Computed values

Task: estimate the PBEsol+DMFT result for PtMo2Se4Te2 in P-6m2.
Answer: theoretical energy gap 0.00 eV

Task: estimate the DFT (PBEsol) result for InAl2 in P-3m1 (-3% equibiaxial strain in (0001), other strain components zero).
Answer: theoretical energy gap 0.00 eV

Task: estimate the HSE06 hybrid DFT result for LiMgLa2Ru2Si4 in C222 ((001) plane strained biaxially by -1.5%).
Answer: theoretical energy gap 0.00 eV

Q: What does HSE06 hybrid DFT give for Li2Ba2SbBi in P-6m2?
A: The theoretical energy gap is 1.20 eV.

Task: estimate the PBEsol+DMFT result for TiPtAl in P63/mmc.
Answer: theoretical energy gap 0.00 eV

Task: estimate the DFT (PBEsol) result for Au6Si2O7 in C2/m (on the lattice of Ag6Si2O7).
Answer: theoretical energy gap 0.00 eV

Q: What does B3LYP give for cubic KTaO3?
A: The theoretical energy gap is 3.86 eV.
Measurements on it find a band gap of 3.6 eV (perovskite).

Task: estimate the HSE06 hybrid DFT result for FePd8Cu2 in C2/m ((001) plane strained biaxially by -2%).
Answer: theoretical energy gap 0.00 eV